Calculated properties

rhodium at the Σ9 (114)[1-10] symmetric tilt grain boundary in bcc molybdenum, Γ = 1/0.84 atoms/nm² | r2SCAN meta-GGA (remark: this method missed its lab check) | solute segregation energy to the lowest-energy site from a substitutional site in bulk Mo (negative if bound) -1.34 eV